First-principles data

When a 2D sheet of Ti₂SSe₃ (+1.5% uniaxial strain in its plane, at right angles to a shortest lattice vector, other dimensions held) is calculated with DFT-PBEsol, the work function is 5.41 eV.